DFT results

crystal, system, functional, remark, segregation energy from a substitutional site in bulk Mo (negative if bound) (most stable site) [eV]
P at the (530)[001] Σ17 symmetric tilt GB in bcc Mo, one solute atom per 0.87 nm², DFT-PBEsol, the same calculation in r2SCAN missed its lab check, -1.60